Simulation summary

Compound  Symmetry  System  Theory  Remark  Atomic volume [Å³/atom]
rhombohedral Ge<sub>2</sub>C<sub>3</sub>  R3m, No. 160  P = 2 GPa  GFN1-xTB (tight binding)  -  11.1
Ni7PtSn8  P-3m1  -1.5% uniaxial strain along [1-100]  CHGNet 0.3.0 (machine-learned potential)  -  17.9
hexagonal Re<sub>3</sub>Co  P6<sub>3</sub>/mmc, No. 194  -  DFT (r2SCAN)  -  13.5
orthorhombic PbZn<sub>2</sub>O<sub>3</sub>  Immm, No. 71  -  SevenNet-l3i5 (machine-learned potential)  -  13.2
monoclinic LaInCu<sub>2</sub>Te<sub>4</sub>  P2/m, No. 10  -  PET-OMat-S (machine-learned potential)  -  30.0
MgZn5Se6  R32  -  DFT (r2SCAN)  -  23.4
rhombohedral In<sub>4</sub>Al<sub>3</sub>P<sub>4</sub>As<sub>3</sub>  R3m, No. 160  P = 0.5 GPa  DFT (PBEsol)  -  24.1
orthorhombic SnCd<sub>3</sub>Se<sub>4</sub>  Pmmm, No. 47  -  PET-OMat-S (machine-learned potential)  -  24.7
cubic PdAgZnTl  F-43m, No. 216  -  DFT (PBEsol)  -  17.0
Nb4Mn4Ni4GaSi3  P-43m  -  hybrid DFT (HSE06)  doubtful  13.8
tetragonal SrAgGa<sub>3</sub>  I4mm, No. 107  -  PET-OMat-S (machine-learned potential)  -  22.3
Cd2Hg4Se3S3  P1  +1% biaxial strain in the (010) plane  PET-MAD-S 1.6 (machine-learned potential)  -  27.9